Pt7Cr (No. 139), uniaxial strain ε = -3% along [001] / PBEsol+DMFT / maximum long-time d-shell magnetic moment in the paramagnetic phase 3.319 μB / maximum instantaneous local moment of a d shell 3.603 μB